Formula & Space group & System & Functional & Result \\
\hline
tetragonal LaFe$_2$C$_2$ & I4/mmm, no. 139 & +4.5% biaxial strain in (001), no Poisson relaxation & DFT-PBEsol & DOS near E$_F$ (about ±0.2 eV) 0.601 states/eV per atom; strain-induced change in total energy 56.68 meV/atom; mean in-plane stress σ$_∥$ (positive = tensile) 16.06 GPa \\
hexagonal FeIn$_2$Si & P6$_3$/mmc, no. 194 & - & DFT-PBEsol & DOS near E$_F$ (about ±0.2 eV) 0.568 states/eV per atom; spin polarisation near the Fermi level 42.60 %; arithmetic mean of the Voigt and Reuss shear moduli 22.29 GPa; aggregate Young's modulus Y (VRH) 60.55 GPa; elastic constant C$_{11}$ 173.8 GPa; elastic constant C$_{12}$ 97.03 GPa \\
CaScCu2Pb2 & P-3m1 & - & mBEEF & DOS near E$_F$ (about ±0.2 eV) 0.422 states/eV per atom \\
NiAs-type IrSn & P6$_3$/mmc, no. 194 & under 3 GPa & r2SCAN+SOC & DOS near E$_F$ (about ±0.2 eV) 0.420 states/eV per atom; ⟨v$_F$⟩ 7.085 10⁵ m/s \\
Ag3Au3O4 & R-3m & - & MN15-L & DOS near E$_F$ (about ±0.2 eV) 0.639 states/eV per atom \\
orthorhombic TiW$_2$C$_2$ & Immm, no. 71 & lattice fixed to that of TiNb$_2$C$_2$ & DFT-HSE06 & DOS near E$_F$ (about ±0.2 eV) 0.363 states/eV per atom \\
tetragonal ZrNi$_2$Si$_2$ & I4/mmm, no. 139 & under 2.5 GPa & DFT (LDA) & DOS near E$_F$ (about ±0.2 eV) 0.563 states/eV per atom \\
tetragonal LaZr$_5$Al$_4$ & P4/mmm, no. 123 & - & DFT-PBEsol & DOS near E$_F$ (about ±0.2 eV) 0.802 states/eV per atom; arithmetic mean of the Voigt and Reuss shear moduli 43.95 GPa; aggregate Young's modulus Y (VRH) 113.9 GPa; elastic constant C$_{11}$ 153.8 GPa; elastic constant C$_{12}$ 56.18 GPa; elastic constant C$_{13}$ 71.20 GPa \\